Within optB88-vdW//rev-vdW-DF2, *CH₃NC(CH₃)NC → *CH₂NC(CH₃)NC + *H over Co(0001) (remark: the same calculation in rev-vdW-DF2 missed its lab check) is found to have an activation barrier from the adsorbed reactant of 0.86 eV.

the reaction of adsorbed Hf(NH₂)Br₄ to give adsorbed Hf(HBr)(NH)Br₃ on a slab of HfN(100) terminated by Hf/N was studied in r2SCAN+rVV10//rev-vdW-DF2 (remark: the same calculation in rev-vdW-DF2 missed its lab check), where its activation barrier from the adsorbed reactant equals 1.90 eV.

Within r2SCAN+rVV10//rev-vdW-DF2, the reaction Ru(tmm)(CO)3* → Ru(CO)3* + tmm* on Al-terminated RuAl(100) precovered with 14.9 Al per nm² (1.61 nm² cell, tmm: trimethylenemethane) (remark: the same calculation in rev-vdW-DF2 missed its lab check on clean surfaces' barriers; the surface itself rearranges; an adsorbed state may be short-lived; the barrier may be far too high, as the path may not begin at the reactant's lowest pose; the layer is metastable; the path may rise further; only an estimate, as no saddle converged) is found to have an activation barrier from the adsorbed reactant of 1.15 eV.

the reaction HCHO* → HCO* + H* on Al/Cu-terminated θ-CuAl2(101) was studied in r2SCAN+rVV10//rev-vdW-DF2 (remark: the same calculation in rev-vdW-DF2 missed its lab check), where its activation barrier from the adsorbed reactant equals 1.16 eV and its energy of the transition state relative to the gas-phase reactant equals -0.65 eV.

Within optB88-vdW//rev-vdW-DF2, the reaction Co(tmeda)Cl2* → Co(tmeda)Cl* + Cl* on Co/Si-terminated CoSi(100) precovered with 10.2 H per nm² (1.56 nm² cell, tmeda: tetramethylethylenediamine) (remark: the same calculation in rev-vdW-DF2 missed its lab check on clean surfaces' barriers) is found to have an activation barrier from the adsorbed reactant of 0.03 eV and an energy of the transition state relative to the gas-phase reactant of -1.33 eV.

Within r2SCAN+rVV10//rev-vdW-DF2, the reaction Ir(C2H4)2(Cp)* → Ir(C2H4)(Cp)* + C2H4* on Ir(111) precovered with 5.0 O per nm² (1.61 nm² surface supercell) (remark: the same calculation in rev-vdW-DF2 missed its lab check on clean surfaces' barriers) is found to have an activation barrier from the adsorbed reactant of 1.43 eV.

the reaction Zr(CH3CH(CH2)CH3)Cl3* → Zr(CH3C(CH2)CH3)Cl3* + H* on Al-terminated D023-ZrAl3(110) was studied in rev-vdW-DF2 (remark: this method missed its lab check; the barrier may be too low, as DFT didn't follow the whole path), where its activation barrier from the adsorbed reactant equals 0.48 eV.

Pt(CH₃)(cod)* → Pt(CH₃)* + cod* on the Pt(111) surface (cod: 1,5-cyclooctadiene) was studied in r2SCAN+rVV10//rev-vdW-DF2 (remark: the same calculation in rev-vdW-DF2 missed its lab check), where its activation barrier from the adsorbed reactant equals 0.58 eV.

Within r2SCAN+rVV10//rev-vdW-DF2, the reaction Co(Me-amd)2* → Co(CH3NC(CH3)NCH2)(Me-amd)* + H* on Co/Si-terminated CoSi2(110) (Me-amd: N,N'-dimethylacetamidinate) (remark: the same calculation in rev-vdW-DF2 missed its lab check; may be bound too weakly, as this method favours another spin) is found to have an activation barrier from the adsorbed reactant of 0.92 eV and an energy of the transition state relative to the gas-phase reactant of -2.85 eV.

the dissociation of SiI₂* into SiI* and I* on Si-terminated hexagonal MoSi₂(101̄1) was studied in RPBE//rev-vdW-DF2 (remark: the surface itself rearranges), where its activation barrier from the adsorbed reactant equals 0.06 eV.

the reaction Mo(CH2CHCH2)Cp(CO)2* → Mo(cyclo[CCHCHCHCH])(CH2CHCH2)(CO)2* + H* on Mo(321) precovered with 10.8 H per nm² (1.67 nm² surface supercell) was studied in r2SCAN+rVV10//rev-vdW-DF2 (remark: the same calculation in rev-vdW-DF2 missed its lab check on clean surfaces' barriers; an adsorbate's ring lies on the surface, and has nearly left its metal; the barrier may be too high, as the path starts above the reactants' lowest state; the barrier may be too low, as DFT didn't follow the whole path), where its activation barrier from the adsorbed reactant equals 1.03 eV.

Within rev-vdW-DF2, the reaction HCOOH* → COOH* + H* on Ru(0001) precovered with 5.9 CH3 per nm² (1.02 nm² cell) (remark: this method missed its lab check on clean surfaces' barriers) is found to have an activation barrier from the adsorbed reactant of 0.41 eV, a reverse activation barrier from the separately adsorbed products of 1.24 eV and an energy of the transition state less that on the clean surface, both relative to the gas of 0.33 eV.

Within RPBE//rev-vdW-DF2, the reaction Ti(CH2)(CH3)* → Ti(CH3)* + CH2* on Si/Ti-terminated C54-TiSi2(131) (axes a < b < c) (remark: the saddle has no imaginary mode on a rigid slab) is found to have an activation barrier from the adsorbed reactant of 0.69 eV.

the reaction Rh(Me-amd)(CO)2* → Rh(Me-amd)(CO)* + CO* on Rh(111) precovered with 10.2 O per nm² (1.57 nm² cell, Me-amd: N,N'-dimethylacetamidinate) was studied in RPBE//rev-vdW-DF2 (remark: the reactant is unbound in this method, so this means little; the top lies below the separated reactants or products), where its activation barrier from the adsorbed reactant equals -0.46 eV.

Within optB88-vdW//rev-vdW-DF2, the reaction AlH(CH3)2* → AlH(CH3)* + CH3* on Al/Ni-terminated NiAl(110) precovered with 3.2 PF3 per nm² (0.94 nm² cell) (remark: the same calculation in rev-vdW-DF2 missed its lab check on clean surfaces' barriers) is found to have an activation barrier from the adsorbed reactant of 0.43 eV, a reverse activation barrier from the separately adsorbed products of 0.44 eV, an energy of the transition state relative to the gas-phase reactant of -1.20 eV and an energy of the transition state less that on the clean surface, both relative to the gas of 0.10 eV.

the reaction SiF* → F* + Si* on Si-terminated tetragonal WSi2(112) precovered with 16.9 Si per nm² (1.24 nm² surface supercell) was studied in optB88-vdW//rev-vdW-DF2 (remark: the same calculation in rev-vdW-DF2 missed its lab check on clean surfaces' barriers; the surface itself rearranges; the layer rearranges into a lower form than its reference; the layer has a lower arrangement that the search missed; counts from the reactant's rearranged layer), where its activation barrier from the adsorbed reactant equals 1.47 eV.